Computed values

Compound  Symmetry  System  Theory  Remark  Result
Ca5As3  P6_3/mcm  Na_Ca (14-fold site), site fraction 1/20  PBEsol  -  density of states N(E) averaged over approximately EF ± 0.4 eV 0.262 states/eV per atom
Hf2S3Te  -  Sb substituting for Te in a sheet, 1 in 6  HSE06  doubtful: it includes the strain energy of another functional's geometry  energy of substitution 1.82 eV